Compound, Case, Theory, Remark, Result
amorphous Si3N4 (4.3 NH2 and 4.3 NH per nm²) with MoOF4 chemisorbed at a surface N-H site as N-MoOF3* after loss of HF, "reaction MoOF3* + H2 → MoHOF2* + HF, lateral cell area: 1.16 nm²", optB88-vdW//r2SCAN+rVV10, not checked against measurements; its edge-sharing tetrahedra may be unusually reactive; one patch of a glass that a learned potential made; the slab has a lower form, "reaction energy before product desorption, relative to the separated reactants 0.75 eV; reaction energy from the separated reactants to the separated products 1.25 eV; energy required to desorb the gaseous product 0.50 eV"
the reaction NH3* + Cl* → NH2* + HCl* on Si-terminated TiSi(210) (axes b < c < a), -, optB88-vdW//rev-vdW-DF2, not checked against measurements, ΔE_r (each adsorbed species calculated separately) 1.53 eV
conversion of adsorbed CH3CCHC(CH2)O and adsorbed oxygen into adsorbed CH2CCHC(CH2)O and adsorbed OH on Mo(110), -, r2SCAN+rVV10//rev-vdW-DF2, not checked against measurements, ΔE_r (each adsorbed species calculated separately) 0.96 eV
"otherwise clean Si0.5Ge0.5(001)-2×1, strained to the lattice of Si (−2.0%)", "reaction SiH2Cl* → SiH2* + Cl* (decomposition of an adsorbed fragment; the group's Cl moves to a surface Si atom that is three or more bonds from its site, and its Si atom bonds to a surface Ge atom that is two bonds from its site) at the two atoms of one dimer (Si-SiH2Cl and Si-Cl), 2.36 nm² cell", HSE06-D3(BJ)//r2SCAN+rVV10, not checked against measurements; one random arrangement of the alloy; the reference surface relaxed to a lower form, reaction energy to the product at the most stable site found -0.44 eV
Si(100)(2×1) saturated with one NH2/H pair per dimer (all NH2 on one side of the row), "reaction NH2* + aniline → NHPh* + NH3, lateral cell area: 1.18 nm²", rev-vdW-DF2//r2SCAN+rVV10, not checked against measurements, "reaction energy before product desorption, relative to the separated reactants -0.53 eV; reaction energy from the separated reactants to the separated products -0.20 eV; energy required to desorb the gaseous product 0.33 eV"
clean Ru(0001) surface, "reaction EtI → C2H4* + I* + H* (in which further bonds part too; EtI = iodoethane), lateral cell area: 1.01 nm²", RPBE//r2SCAN+rVV10, not checked against measurements; other bonds change too, "reaction energy from the separated reactants to the adsorbed products, with the surface annealed -1.85 eV"
reaction Mo(cyclo[CCHCHCHCHCH])* → Mo* + cyclo[CCHCHCHCHCH]* on Si-terminated hexagonal MoSi2(10-11), -, optB88-vdW//rev-vdW-DF2, this method puts whole depositions too far uphill, ΔE_r (each adsorbed species calculated separately) 1.11 eV
the reaction hfac* + HI* → Hhfac* + I* on Rh(111), "Hhfac: hexafluoroacetylacetone (enol), hfac: hexafluoroacetylacetonate", r2SCAN+rVV10//rev-vdW-DF2, not checked against measurements; the slab's lower magnetic state isn't used, ΔE_r (each adsorbed species calculated separately) -2.13 eV
clean Cu(100) surface, "reaction HfCl4 → HfCl3* + Cl* at a full inhibitor layer of (dimethylamino)trimethylsilane (bound by SiMe3(NMe2) → SiC5H14N* + ½ H2; 2.0 per nm²), lateral cell area: 1.01 nm²", rev-vdW-DF2//r2SCAN+rVV10, "not checked against measurements; the inhibitors move aside, over an unknown barrier", "reaction energy before product desorption, relative to the separated reactants -0.68 eV"
the reaction IrO(CH2CHCHCH2)* → IrO* + CH2CHCHCH2* on Ir(211), -, optB88-vdW//rev-vdW-DF2, this method puts whole depositions too far uphill, ΔE_r (each adsorbed species calculated separately) -0.77 eV
CO2* decomposition to CO* + O* over Mo/N-terminated β-Mo2N(001), -, rev-vdW-DF2, not checked against measurements, ΔE_r (each adsorbed species calculated separately) -0.24 eV
"bare WC(0001), ending in W", "etch step Cl2(g) → 2 Cl (each on 3 W) (Cl2 breaking its Cl-Cl bond), 0.88 nm² cell", RPBE//r2SCAN+rVV10, not checked against measurements, reaction energy relative to the separated reactants -4.68 eV